{"formula": "TaCoAl2", "sg": "P4/mmm, #123", "case": "neutral Co vacancy, 32-site supercell, all Δμ = 0 relative to the elemental phases", "xc": "HSE", "remark": "doubtful: it includes the strain energy of another functional's geometry", "formation energy [eV]": 0.62}